First-principles data

- Heusler TiCo2Al (space group Fm-3m), +2.4% (001) biaxial strain: GGA-PBEsol (remark: without LO-TO splitting) top zone-centre optical mode 364 cm^-1
- zincblende InP, +3.6% shear deformation between [110] and [001]: PET-OMAD-S (machine-learned potential) strain energy 4.501 meV/atom, shearing stress (τ) 1.552 GPa
- Cd2MgSTe2 (space group P3m1): PBEsol+D3(BJ) atomic volume 29.6 Å³/atom
- Au2LiZn4 (space group R-3m): HSE calculated band gap E_g 0.00 eV
- Au2CdPbS2Se2 (space group Fmm2), lattice parameters set to Ag2CdPbS2Se2 values: AM05 mean density of states in a window of roughly ±0.2 eV centred on E_F 0.466 states/eV per atom
- LiMgHgBi (space group F-43m): RPA@r2SCAN formation enthalpy -0.35 eV per atom
- MnCu5 (space group Cmmm): r²SCAN lowest ω_opt(Γ) (< 0 if imaginary) 153.3 cm^-1
- CdHgZn2Se4 (space group P3m1): TM average electron effective mass 0.06 m_0